DFT results

formula	space group	system	theory	result
Y3Sc2	-	(001) film, about 8 Å thick ({11-21} on the underlying hexagonal axes), with La for the outermost Sc	HSE06	density of states within about 0.2 eV of the Fermi level 1.146 states/eV per atom
RhIr8	I4/mmm, #139	(100) surface plane, 16.2 Å thin film	HSE06	density of states within about 0.2 eV of the Fermi level 0.868 states/eV per atom
GaCoFe	I4mm, #107	(100) surface plane, 4.3 Å thin film	HSE06	density of states within about 0.2 eV of the Fermi level 0.228 states/eV per atom; spin polarisation near the Fermi level -20.79 %; largest spin moment on one atom 3.290 μB
ordered Sc2In0.5Al0.5	-	(11-20)-oriented film, about 7 Å thick, with cadmium in place of the outermost aluminum	PBEsol	density of states within about 0.2 eV of the Fermi level 1.575 states/eV per atom